compound & symmetry & functional & average interband contribution to Im(ε) in the 800–2500 nm range \\
\hline
Ag5 Au4 Sn1 & No. 12 & r²SCAN & 38 \\
CaHfBi2 & R3m & r²SCAN+rVV10 & 17 \\
Ir5 Ti3 & No. 65 & r²SCAN & 34 \\
As1 C2 Nb4 Sn1 & No. 187 & r²SCAN & 39 \\